## As on In's site near the interface of HfO2 on In-terminated InAs(001), 6.7 Å into the InAs from interface 2, the lower cation-terminated (001) face of InAs against HfO2, at a site bonded to 4 As
r²SCAN results
remark: one site in one model; one charge is only metastable; the same calculation in HSE06 missed its lab check
ε(+2/+1) − E_VBM, InAs: 0.06 eV
ε(+1/0) − E_VBM, InAs: 0.36 eV

## oxygen vacancy with F added, close to the interface between Al2O3 and In-terminated InAs(001), 0.4 Å into the amorphous Al2O3 from interface 1, the upper cation-terminated (001) face of InAs against Al2O3
HSE results
remark: one site in one model; one charge is only metastable; includes a wider rearrangement of the stack; this method missed its lab check
ε(+1/-1) − E_VBM, InAs: 1.31 eV